Calculated properties

ZrSnO4 (space group Cmmm) ((010)-plane biaxial strain: -3%) was studied in rigid-ion Morse (force field), where its frequency of the lowest Γ-point optical mode (negative values denote imaginary frequencies) equals 109.1 cm^-1.
Within PET-MAD-S 1.6 (machine-learned potential), a 2D form of NbO2 (niobium dioxide) is found to have a frequency of the lowest Γ-point optical mode (negative values denote imaginary frequencies) of 282.1 cm^-1.
Within MACE-MPA-0 (machine-learned potential), ZrSiS (zirconium silicon sulfide) (space group P4/nmm) ((001)-plane biaxial strain: +1%) is found to have a frequency of the lowest Γ-point optical mode (negative values denote imaginary frequencies) of 138.2 cm^-1.
Within GFN1-xTB (tight binding), Ga4Al4P7Sb (space group Pm) is found to have a frequency of the lowest Γ-point optical mode (negative values denote imaginary frequencies) of 34.67 cm^-1.
Au4InSn (space group C2) was studied in PET-MAD-S 1.6 (machine-learned potential) (remark: doubtful), where its frequency of the lowest Γ-point optical mode (negative values denote imaginary frequencies) equals 23.27 cm^-1.
Within PBE+D3(BJ), InGaSe2 (space group P6_3mc) (under biaxial strain of -1.5% in the (0001) plane, other dimensions fixed) is found to have a frequency of the lowest Γ-point optical mode (negative values denote imaginary frequencies) of 19.47 cm^-1.
Within LDA, Ge2BiGaSe5 (space group P3m1) is found to have a frequency of the lowest Γ-point optical mode (negative values denote imaginary frequencies) of -39.38 cm^-1.
Within PBEsol, rock-salt LaP (space group Fm-3m) (+2.4% biaxial strain in the (001) plane) is found to have a frequency of the lowest Γ-point optical mode (negative values denote imaginary frequencies) of 128.2 cm^-1.
ScGaAlN3 (space group I4mm) was studied in SevenNet-0 (machine-learned potential), where its frequency of the lowest Γ-point optical mode (negative values denote imaginary frequencies) equals -95.65 cm^-1.
Cs2AuPBr6 (space group P4/mmm) was studied in PET-OMAD-S (machine-learned potential), where its frequency of the lowest Γ-point optical mode (negative values denote imaginary frequencies) equals -74.05 cm^-1.
Pb2HgS3 (space group Immm) was studied in PET-OMat-S (machine-learned potential), where its frequency of the lowest Γ-point optical mode (negative values denote imaginary frequencies) equals -49.01 cm^-1.
NiSnC (space group F-43m) was studied in MACE-MPA-0 (machine-learned potential), where its frequency of the lowest Γ-point optical mode (negative values denote imaginary frequencies) equals 129.8 cm^-1.
Within MACE-MPA-0 (machine-learned potential), a 2D form of Al2SeS (+1% in-plane biaxial strain) is found to have a frequency of the lowest Γ-point optical mode (negative values denote imaginary frequencies) of 71.03 cm^-1.
Within PBE, LaAgOS (lanthanum silver oxysulfide) (space group P3m1) is found to have a frequency of the lowest Γ-point optical mode (negative values denote imaginary frequencies) of 14.85 cm^-1.
TlGaPAs (space group Pmm2) (+2% strain along [001], no Poisson relaxation) was studied in PET-MAD-S 1.6 (machine-learned potential), where its frequency of the lowest Γ-point optical mode (negative values denote imaginary frequencies) equals 52.96 cm^-1.
Within RPBE, CdCrO4 (cadmium chromate) (space group I4_1/amd) is found to have a frequency of the lowest Γ-point optical mode (negative values denote imaginary frequencies) of 18.79 cm^-1.
Within PBE, Si2GeSn (space group P-4m2) ((001)-plane biaxial strain: -1.2%) is found to have a frequency of the lowest Γ-point optical mode (negative values denote imaginary frequencies) of 79.44 cm^-1.
Fe6CoPt (space group Amm2) was studied in PET-OMat-S (machine-learned potential), where its frequency of the lowest Γ-point optical mode (negative values denote imaginary frequencies) equals 110.4 cm^-1.
Pd5ZnSe (space group P4/mmm) was studied in MACE-MPA-0 (machine-learned potential), where its frequency of the lowest Γ-point optical mode (negative values denote imaginary frequencies) equals 76.51 cm^-1.
Within SevenNet-l3i5 (machine-learned potential), InAuSe (space group P4/mmm) is found to have a frequency of the lowest Γ-point optical mode (negative values denote imaginary frequencies) of -29.62 cm^-1.
Within PBE, PbSnSSe (space group Pmm2) is found to have a frequency of the lowest Γ-point optical mode (negative values denote imaginary frequencies) of 27.35 cm^-1.
KBiHfTiO6 (space group F-43m) was studied in PBEsol, where its frequency of the lowest Γ-point optical mode (negative values denote imaginary frequencies) equals -261.6 cm^-1.
tetragonal strontium magnesium tungstate ((001)-plane biaxial strain: +1%) was studied in PET-OMat-S (machine-learned potential), where its frequency of the lowest Γ-point optical mode (negative values denote imaginary frequencies) equals -47.20 cm^-1.
Within r2SCAN, tetragonal cesium superoxide (at p = 6 GPa) is found to have a frequency of the lowest Γ-point optical mode (negative values denote imaginary frequencies) of 197.6 cm^-1.
Within SevenNet-l3i5 (machine-learned potential), Ti2YAl3O9 (space group Cmmm) is found to have a frequency of the lowest Γ-point optical mode (negative values denote imaginary frequencies) of -341.0 cm^-1.
In2AgZn (space group Fm-3m) was studied in r2SCAN, where its frequency of the lowest Γ-point optical mode (negative values denote imaginary frequencies) equals 61.14 cm^-1.
Within r2SCAN+rVV10, TiSiC2 (space group P3m1) is found to have a frequency of the lowest Γ-point optical mode (negative values denote imaginary frequencies) of 206.5 cm^-1.
Within PET-MAD-S 1.6 (machine-learned potential), NaNbS2 (space group P6_3/mmc) ((0001)-plane biaxial strain: -1.5%) is found to have a frequency of the lowest Γ-point optical mode (negative values denote imaginary frequencies) of 57.13 cm^-1.
CrNbN2 (space group P-6m2) was studied in MACE-MPA-0 (machine-learned potential), where its frequency of the lowest Γ-point optical mode (negative values denote imaginary frequencies) equals 162.3 cm^-1.
Cu2AlGaO4 (space group P-3m1) was studied in r2SCAN, where its frequency of the lowest Γ-point optical mode (negative values denote imaginary frequencies) equals 63.28 cm^-1.
WMoO6 (space group P4/mmm) was studied in SevenNet-0 (machine-learned potential), where its frequency of the lowest Γ-point optical mode (negative values denote imaginary frequencies) equals -230.4 cm^-1.
When unstrained CsF (Fm-3m) is measured, the electronic permittivity is 2.16. When unstrained CsF (cubic, Fm-3m) is measured, the refractive index is 1.506 (single crystal, at 300 nm, 298 K). Within PBEsol, NaCl-type cesium fluoride ((001)-plane biaxial strain: +4.5%) is found to have a frequency of the lowest Γ-point optical mode (negative values denote imaginary frequencies) of 59.50 cm^-1, a mean electronic dielectric constant ε∞ of 2.329, a long-wavelength refractive index n∞ averaged over polarisation directions of 1.526 and an optical anisotropy Δn (ne − no) of 0.020.